Computed values

## Cs5KTe2H2 (I4/mmm)
PET-OMat-S (machine-learned potential) results
Voigt–Reuss–Hill shear modulus: 8.83 GPa
E_Hill: 21.23 GPa
highest Gamma-point phonon wavenumber of the calculated cell: 716.3 cm-1
Poisson's ratio νH in the Hill approximation: 0.202
isotropic aggregate VP: 2.459 km/s
S-wave velocity of the polycrystalline material: 1.503 km/s

## triclinic Hf4TiSnS12 (#2)
PET-OMAD-S+D3(BJ) (machine-learned potential) results
Voigt–Reuss–Hill shear modulus: 31.41 GPa
E_Hill: 76.81 GPa
highest Gamma-point phonon wavenumber of the calculated cell: 338.2 cm-1
ΔH_mix relative to Hf2SnS6 (C2/m) and Hf2TiS6 (C2/m): 12.83 meV atom⁻¹
Poisson's ratio νH in the Hill approximation: 0.223

## trigonal In2Ga2S2TeSe (#157)
PET-OMat-S+D3(BJ) (machine-learned potential) results
Voigt–Reuss–Hill shear modulus: 14.29 GPa
E_Hill: 36.60 GPa
highest Gamma-point phonon wavenumber of the calculated cell: 304.8 cm-1
ΔH_mix relative to InGaSSe (P-6m2) and InGaSTe (P-6m2): -0.638 meV atom⁻¹

## orthorhombic SnSi3 (#42)
GFN1-xTB (tight binding) results
Voigt–Reuss–Hill shear modulus: 25.51 GPa
E_Hill: 68.84 GPa
enthalpy of mixing ΔH_mix with respect to pure I4/mmm silicon and I4/mmm tin: 54.16 meV atom⁻¹